Simulation summary

Crystal	Space group	System	Functional	Result
TaGe	#187	-	LDA	atomic volume 16.3 Å^3/atom
HfVTa4Nb4	#2	-	HISS	theoretical electronic band gap 0.00 eV
Ti3ReNi2	P4/mmm	+3% uniaxial strain along [100], other dimensions held	HSE06	theoretical electronic band gap 0.00 eV
CsNa2Bi	#225	-	PET-OMat-S (machine-learned potential)	G_VRH 6.02 GPa; VRH-averaged elastic modulus E 15.89 GPa; c11 27.93 GPa; c12 8.22 GPa; c44 4.27 GPa; ν (Hill average) 0.321